Simulation summary

Na₃Tl₃MnCl₈ [R3̄m] by HSE06 → maximum absolute local magnetic moment on Mn (atomic-sphere integration) 4.53 μ_B